- substitutional N on the O site plus added F near the a-SiO2/a-InGaZnO4 heterointerface (interface model 2), 1.5 Å into the a-InGaZnO4 from interface 1: HSE (remark: one site in one model) net spin moment, q = +3 1 μB, maximum Hirshfeld spin moment on a single atom (N), charge state +3 0.46 μB
- a C dangling bond (backed by three Si, a C adatom over a second-layer C) with added H near the interface of SiO2 on the polar faces of 4H-SiC (model 2), 0.4 Å into the amorphous SiO2 from interface 1, the Si face, (0001), of 4H-SiC against SiO2: HSE (remark: one site in one model; the defect moves or rebonds away from this site) net spin moment, q = +1 1 μB, maximum Hirshfeld spin moment on a single atom (Si), charge state +1 0.53 μB
- SiO2 on Si(001) (model 3), Si dangling bond (backed by three Si, a model of the Pb1 centre) near the interface, 1.1 Å into the Si from interface 1: HSE (remark: one site in one model) net spin moment, q = 0 1 μB, shortest bond length of the Si atom, to Si, charge state 0 2.315 angstrom, intrinsic atomic orbital (IAO) partial charge of Si in charge state 0 -0.11 e, maximum Hirshfeld spin moment on a single atom (Si), charge state 0 0.57 μB